DFT results

Ga-P hydrolysis step in acidic wet etching of GaP (modeled by the Ga(OH)2(H2O)-PH2 cluster) with aqueous H3O⁺, 1 further explicit water, etchant at 1 mol/L, hydrolysis by ωB97M-V/C-PCM//B3LYP-D4 (remark: this method missed its lab check; includes the metal's uptake of water; the metal may hold too few waters; with so few waters the separated reactants lie too high, so the etchant seems too reactive) => G(reactant complex) − G(separated reactants) at 25 °C -36.3 kJ mol⁻¹, free energy of TS1 (H transfer) relative to isolated reactants at 25 °C 32.4 kJ mol⁻¹, free-energy change at 25 °C from the separated reactants to the intermediate with the bond unbroken and no new group besides water on the metal -18.3 kJ mol⁻¹, product-complex free energy at 25 °C, referenced to the free reactants -17.8 kJ mol⁻¹
SiF3–OSi(OH)3 + H2O (aqueous Si–O cleavage assisted by HF, SiO2 cluster model), 3 additional explicit water molecules, 1 M etchant, associative mechanism by PBE0-D3(BJ)/SMD//B3LYP-D4 (remark: this method missed its lab check) => G(reactant complex) − G(separated reactants) at 25 °C 17.7 kJ mol⁻¹, ΔG at 25 °C from the separated reactants to the first transition state (Si–O bond formation with hydrogen transfer) 28.8 kJ mol⁻¹, free-energy difference at 25 °C (first intermediate, an adduct, minus separated reactants) 16.8 kJ mol⁻¹, Gibbs free energy change from the separated reactants to the second intermediate, an adduct, at 25 °C 11.6 kJ mol⁻¹, ΔG(INT3, adduct) vs. separated reactants at 25 °C 31.6 kJ mol⁻¹, G_rel of the 4th TS (Si–O bond-breaking step, 25 °C, separated reactants as reference) 38.8 kJ mol⁻¹
HF-induced splitting of the Si–N bond in a water-solvated silicon nitride cluster (SiF3-NHSiH3), 3 additional explicit water molecules, 1 M etchant, associative mechanism by LC-ωPBE-D3(BJ)/SMD//B3LYP-D4 (remark: this method missed its lab check) => G(reactant complex) − G(separated reactants) at 25 °C 29.4 kJ mol⁻¹, Gibbs energy change at 25 °C on going from the separated reactants to transition state 1 (Si-F formation accompanied by 2 H transfers) 34.9 kJ mol⁻¹, free-energy difference at 25 °C (first intermediate, an adduct, minus separated reactants) -2.3 kJ mol⁻¹, free energy at 25 °C of the second activated complex (2 hydrogen transfers) relative to the sum of the individual reactant free energies -1.6 kJ mol⁻¹, Gibbs free energy change from the separated reactants to the second intermediate, an adduct, at 25 °C -23.0 kJ mol⁻¹, Gibbs energy of the third activated complex (Si-O bond forming) minus the summed Gibbs energies of the individual reactants at 25 °C -8.9 kJ mol⁻¹
the aqueous cleavage of the Zr-O bond of Zr(OH)3-OSi(OH)3 (a cluster model of a silicate of Zr) by water, 3 further explicit waters, in pure water, hydrolysis by r²SCAN-D4/SMD//B3LYP-D4 (remark: this method missed its lab check; includes the metal's uptake of water; the metal may hold too few waters; forms with a further bridge, which can be much lower, were left out) => G(reactant complex) − G(separated reactants) at 25 °C -40.7 kJ mol⁻¹, ΔGTS relative to the free reactants for Zr–O bond scission at 25 °C 5.6 kJ mol⁻¹, product-complex free energy at 25 °C, referenced to the free reactants -20.2 kJ mol⁻¹
HCl-induced splitting of the Si–N bond in a water-solvated silicon nitride cluster (Si(NHSiH3)2(OH)-NHSiH3), reactants plus 3 explicit H2O, preformed etchant complex conc. 1 M, associative mechanism by LC-ωPBE-D3(BJ)/SMD//B3LYP-D4 (remark: this method missed its lab check) => G(reactant complex) − G(separated reactants) at 25 °C 3.5 kJ mol⁻¹, activation free energy from the separated reactants to the first transition state (Si–Cl bond formation) at 25 °C 42.1 kJ mol⁻¹, Gibbs free energy of the intermediate (adduct) relative to the separated reactants at 25 °C 34.3 kJ mol⁻¹, ΔG of TS2 vs. separated reactants (Si–N cleavage, 25 °C) 47.1 kJ mol⁻¹, product-complex free energy at 25 °C, referenced to the free reactants 15.0 kJ mol⁻¹
Ge–Si bond oxidation by peracetic acid (PAA) in water for the Ge(OSiH3)3-SiH3 cluster model of SiGe beneath its native oxide, 3 additional explicit water molecules, 1 M etchant, stepwise oxidation by LC-ωPBE-D3(BJ)/SMD//B3LYP-D4 (remark: this method missed its lab check) => G(reactant complex) − G(separated reactants) at 25 °C 18.8 kJ mol⁻¹, ΔG(IM1) vs. separated reactants (bond intact, 25 °C) 37.3 kJ mol⁻¹, ΔG‡ of the second TS (Ge–Si scission with H transfer, 25 °C) measured from the separated reactants 41.5 kJ mol⁻¹, G_rel of Int2 (bond cleaved without replacement, T = 25 °C, isolated reactants as zero) 18.7 kJ mol⁻¹, Gibbs energy of the third transition state relative to the separated reactants (2 Ge-O bonds form and O-O breaks, 25 °C) 89.9 kJ/mol, product-complex free energy at 25 °C, referenced to the free reactants -417.2 kJ mol⁻¹
oxidation of a model Si(100) site by HO2⁻ in water (Si-Si bond of SiH2-Si, edge of a Si10 cage with H caps), 3 additional explicit water molecules, 1 M etchant, stepwise oxidation by ωB97M-V/SMD//B3LYP-D4 (remark: this method missed its lab check) => G(reactant complex) − G(separated reactants) at 25 °C 26.0 kJ mol⁻¹, activation free energy from the separated reactants to the first transition state (Si–O bond formation) at 25 °C 32.4 kJ mol⁻¹, Gibbs free energy of the intermediate (adduct) relative to the separated reactants at 25 °C 13.4 kJ mol⁻¹, ΔG(isolated reactants → TS2) at 25 °C (Si-O forms while Si-Si and O-O break in TS2) 45.0 kJ mol⁻¹, product-complex free energy at 25 °C, referenced to the free reactants -460.1 kJ mol⁻¹
Si(OSiH3)2(OH)–CH3 + H3O⁺(aq) (Si–C acid hydrolysis, low-k OSG cluster model), with 3 extra water molecules treated explicitly, 1 mol L⁻¹ etchant, via a dissociative pathway by LC-ωPBE-D3(BJ)/SMD//B3LYP-D4 (remark: this method missed its lab check; probably too high, as the hydronium must stay beside the bond) => G(reactant complex) − G(separated reactants) at 25 °C 38.6 kJ mol⁻¹, Gibbs energy of the first transition state relative to the separated reactants (Si-C breaks and 3 H transfers, 25 °C) 194.2 kJ/mol, Gibbs energy of the first intermediate relative to the separated reactants (with the bond broken and nothing in its place, 25 °C) 185.0 kJ/mol, Gibbs energy of the second intermediate relative to the separated reactants (with the bond whole, 25 °C) 192.8 kJ/mol, product-complex free energy at 25 °C, referenced to the free reactants -42.1 kJ mol⁻¹
Si-Si bond cleavage in SiH(SiH3)2-SiH3 (a cluster model of silicon) by F⁻ in aqueous solution, 3 extra explicit H2O, [etchant] = 1 M, direct route, no adduct by ωB97M-V/SMD//B3LYP-D4 (remark: this method missed its lab check) => G(reactant complex) − G(separated reactants) at 25 °C 28.9 kJ mol⁻¹, Gibbs energy of the first transition state relative to the separated reactants (Si-F forms, Si-O forms and Si-Si breaks, 25 °C) 115.1 kJ/mol, ΔG of the intermediate vs. separated reactants (bond broken, new group bound to the center, 25 °C) 106.4 kJ mol⁻¹, ΔG of TS2 vs. separated reactants (H transfer, 25 °C) 109.8 kJ mol⁻¹, product-complex free energy at 25 °C, referenced to the free reactants -15.6 kJ mol⁻¹
In-N bond oxidation in an aqueous medium with H2O2 as the oxidizing agent (InN represented by an In(OH)2(H2O)-NH2 cluster), 3 additional explicit water molecules, 1 M etchant, stepwise oxidation by ωB97M-V/C-PCM//B3LYP-D4 (remark: this method missed its lab check; includes the metal's uptake of water; the metal may hold too few waters) => G(reactant complex) − G(separated reactants) at 25 °C -24.6 kJ mol⁻¹, activation free energy from the separated reactants to the first transition state (In–O bond formation) at 25 °C 29.7 kJ mol⁻¹, G_rel of the intermediate after coordination of a new non-water ligand to the metal and before bond cleavage (25 °C, reference: separated reactants) -18.1 kJ mol⁻¹, product-complex free energy at 25 °C, referenced to the free reactants -103.3 kJ mol⁻¹
HF2⁻-mediated Si–N bond breaking in the Si(NH2)2(OH)-NHSiH3 cluster model of silicon nitride in water, 3 additional explicit water molecules, 1 M etchant, associative mechanism by r²SCAN-D4/SMD//B3LYP-D4 (remark: this method missed its lab check) => G(reactant complex) − G(separated reactants) at 25 °C 2.5 kJ mol⁻¹, activation free energy from the separated reactants to the first transition state (Si–F bond formation) at 25 °C 31.5 kJ mol⁻¹, free-energy difference at 25 °C (first intermediate, an adduct, minus separated reactants) -39.9 kJ mol⁻¹, Gibbs free energy change from the separated reactants to the second intermediate, an adduct, at 25 °C 32.8 kJ mol⁻¹, ΔG(INT3, adduct) vs. separated reactants at 25 °C 2.2 kJ mol⁻¹, product-complex free energy at 25 °C, referenced to the free reactants -55.1 kJ mol⁻¹
ethylenediamine-mediated aqueous-phase reaction of H2O with the silicon cluster model Si(SiH3)(OH)2-SiH3 that breaks the Si–Si bond, 3 additional explicit water molecules, 1 M etchant, associative mechanism by LC-ωPBE-D3(BJ)/SMD//B3LYP-D4 (remark: this method missed its lab check) => G(reactant complex) − G(separated reactants) at 25 °C -3.1 kJ mol⁻¹, Gibbs energy change at 25 °C on going from the separated reactants to transition state 1 (Si-O formation accompanied by 2 H transfers) 54.4 kJ mol⁻¹, free-energy difference at 25 °C (first intermediate, an adduct, minus separated reactants) 34.4 kJ mol⁻¹, G_rel of the second TS (Si–Si bond rupture, 25 °C, zero at the isolated reactants) 43.8 kJ mol⁻¹, ΔG(separated reactants → Int2) at 25 °C, with the bond cleaved and a new substituent on the central atom 12.6 kJ mol⁻¹, G_rel of the 3rd TS (H transfer, T = 25 °C, zero at separated reactants) 12.6 kJ mol⁻¹